## Ac₂ZnRhO₆ [P2₁/c]
r2SCAN results
formation energy: -2.50 eV per atom

## Ti₃NbZn₂ [P4/mmm]
r2SCAN results
formation energy: -0.15 eV per atom

## Ba₂CdSe₃ [Pnma]
r2SCAN+rVV10 results
formation energy: -1.87 eV per atom

## ScMgSi [I4/mmm]
r2SCAN results
formation energy: -0.53 eV per atom

## La6RuAg2 [P21/c]
r2SCAN results
formation energy: -0.21 eV per atom

## Pd₆SiBi₂ [Immm]
r2SCAN results
formation energy: -0.33 eV per atom

## RhZn2 [Fddd]
r2SCAN results
formation energy: -0.38 eV per atom

## K₃As [P6₃/mmc]
r2SCAN+rVV10 results
formation energy: -0.47 eV per atom
experiment: formation enthalpy = -186.2 kJ/mol (298 K)

## AuBr₂ [P1̄]
r2SCAN+rVV10 results
formation energy: -0.15 eV per atom

## KCeCdBr₆ [P3̄1c]
r2SCAN+U results
formation energy: -1.78 eV per atom

## Cs₂LaNdSe₄ [P2/m]
r2SCAN+rVV10 results
formation energy: -2.06 eV per atom

## GdCoGe [Pnma]
r2SCAN results
formation energy: -0.58 eV per atom

## Rb₂Ge₂O₃ [I2₁3]
r2SCAN results
formation energy: -1.57 eV per atom

## CsCeCu₂As₂ [P3̄m1]
r2SCAN results
formation energy: -0.78 eV per atom

## C13H14ClNO2S2 [P21]
r2SCAN+rVV10 results
formation energy: -0.16 eV per atom

## Cr₂Se₃ [C2/m]
r2SCAN results
formation energy: -0.78 eV per atom
experiment: Cr2Se3 (phase not stated): formation enthalpy = -268 kJ/mol (derived from transport rate data, chemical transport rates)

## La2ZnAl [P4/mmm]
r2SCAN results
formation energy: -0.35 eV per atom

## BaSrMnS₃ [Pnma]
r2SCAN+rVV10 results
formation energy: -2.02 eV per atom

## La3Ni3Ge [C2/m]
r2SCAN results
formation energy: -0.41 eV per atom

## MgAl₂ [Fd3̄m]
r2SCAN results
formation energy: -0.01 eV per atom

## Hg₄MnTe₅ [I4̄]
r2SCAN+rVV10 results
formation energy: -0.23 eV per atom

## Ba3Rh4Ga4 [I-43m]
r2SCAN results
formation energy: -0.62 eV per atom

## Sr2AgO2F2 [I4/mmm]
r2SCAN results
formation energy: -2.76 eV per atom

## La₂GaSb [Cmcm]
r2SCAN+rVV10 results
formation energy: -1.05 eV per atom

## Ba4YCo3O12 [Cm]
r2SCAN+U results
formation energy: -2.26 eV per atom

## ScNi2B2 [I4/mmm]
r2SCAN results
formation energy: -0.61 eV per atom

## Tb₅Dy₃N₈ [R3̄m]
r2SCAN results
formation energy: -1.96 eV per atom

## Ba2PtGa5 [Cmcm]
r2SCAN results
formation energy: -0.58 eV per atom

## FePt5 [C2/m]
r2SCAN results
formation energy: -0.19 eV per atom

## Rb2PuO2Cl4 [C2/m]
r2SCAN+U results
formation energy: -2.25 eV per atom

## Pt₃GeBi₂ [Cmcm]
r2SCAN results
formation energy: -0.31 eV per atom

## BaAg₆Sn₄ [P6̄m2]
r2SCAN results
formation energy: -0.11 eV per atom